Computed values

Cu2WMoO8 (space group P-1) by DFT-PBEsol -> total magnetic moment per atom 0.00 μ_B/atom
Bi4SeS2 (space group #166) by r2SCAN+rVV10 -> calculated density 7.97 g/cm^3, formation energy ΔE_cp relative to the most competing phases 42 meV atom⁻¹, cohesive energy E_c 3.00 eV/atom, total density of states (TDOS) at E_F 0.11 per eV per atom
Th2Nb2C3 (space group #12) by DFT-r2SCAN -> mean atomic volume 17.2 Å^3/atom
Sc2Hf3C4N (space group #166) by DFT-r2SCAN -> formation energy -1.15 eV/atom
Ba3ZnOs2O9 (space group P-3m1) by DFT-r2SCAN -> formation energy -2.14 eV/atom
GaSi4H3Se (space group #11) by DFT-r2SCAN -> K_0 17 GPa
InSiSe3 (space group #148) by r2SCAN+rVV10 -> calculated density 5.05 g/cm^3, formation energy ΔE_cp relative to the most competing phases -52 meV atom⁻¹, cohesive energy E_c 3.72 eV/atom
ZnGeN2 (space group #29), (010) surface by DFT-r2SCAN -> specific surface energy 1.82 J/m2
RaAg2GeS4 (space group I222) by DFT-r2SCAN -> calculated density 5.35 g/cm^3, formation energy ΔE_cp relative to the most competing phases -33 meV atom⁻¹, cohesive energy E_c 3.76 eV/atom
KBa6SrBi3Te3 (space group R3) by DFT-HSE06 -> calculated bandgap 1.65 eV
Ac4SbSi2O8Br (space group P21/m) by r2SCAN+rVV10 -> K_0 102 GPa
BiScO4 (space group P-1) by G0W0 from r2SCAN -> calculated smallest vertical QP gap minus fundamental QP gap (G₀W₀ without e–h interaction) 0.00 eV
antifluorite K2O (space group #225), N_O by the study of a defect (r2SCAN, against HSE06's band edges) -> defect formation energy at mid-gap under the most favorable growth conditions 2.67 eV, E_peak of the acceptor emission 2.17 eV, classical barrier for nonradiative carrier capture 1.93 eV
CoBi3 (space group P21/c), (010) surface by RPBE -> RPBE adsorption energy of H 0.53 eV, RPBE adsorption energy of S 0.11 eV, hydrogen adsorption energy minus sulfur adsorption energy calculated with the RPBE functional 0.42 eV
Ba7SrBi4Rh3IrO20 (space group #1) by r2SCAN+rVV10 -> total magnetic moment per atom 0.00 μ_B/atom
CaGe (space group #62) by DFT-r2SCAN -> total magnetic moment per atom 0.00 μ_B/atom